compound, system, functional, remark, activation energy relative to the separately adsorbed reactants [eV]
reaction Ta(CH3)3Cl* + AlH(CH3)2Cl* → TaH(CH3)3Cl* + Al(CH3)2Cl* on the Al-terminated Al3Ta(110) surface, -, r2SCAN+rVV10//rev-vdW-DF2, the same calculation in rev-vdW-DF2 missed its lab check, 0.97
hydrogen-transfer step N2H4* + Me-amd* → NH2NH* + HMe-amd* over Cu(111), "HMe-amd: N,N'-dimethylacetamidine, Me-amd: N,N'-dimethylacetamidinate", RPBE//rev-vdW-DF2, -, 0.83
surface step AlH(CH3)2Br* + ScBr2* → AlH(CH3)Br* + Sc(CH3)Br2* on the Al/Sc-terminated (111) face of Al3Sc, -, optB88-vdW//rev-vdW-DF2, "the same calculation in rev-vdW-DF2 missed its lab check; the saddle is only one stage's, and another may be higher; DFT didn't follow the whole path", 0.74
"W(110) surface reaction step WOCl4(s) + SiH3(s) → WOCl3(s) + SiH3Cl(s), with (s) denoting an adsorbed surface species", -, rev-vdW-DF2, this method missed its lab check, 0.69
surface step CH3CN* + O* → CH2CN* + OH* on the (0001) face of cobalt, -, RPBE//rev-vdW-DF2, -, 1.40
reaction of adsorbed AlCl with adsorbed H to give adsorbed Al and adsorbed HCl on the Al/Ni-terminated (110) surface of NiAl, -, r2SCAN+rVV10//rev-vdW-DF2, the same calculation in rev-vdW-DF2 missed its lab check; the top lies below the separated reactants or products, 2.53
reaction Ir(cod)(Cp)* + O* → Ir(cyclo[CCH2CH2CHCHCH2CH2CH])(Cp)* + OH* on Ir(111), "cod: 1,5-cyclooctadiene", RPBE//rev-vdW-DF2, "a lower path, on which other bonds change too, may exist", 1.04
the reaction Rh(acac)(CO)2* + O* → Rh(acac)(CO)* + CO2* on Rh(211), acac: acetylacetonate, rev-vdW-DF2, "this method missed its lab check; the path may rise further; only an estimate, as no saddle converged", 1.97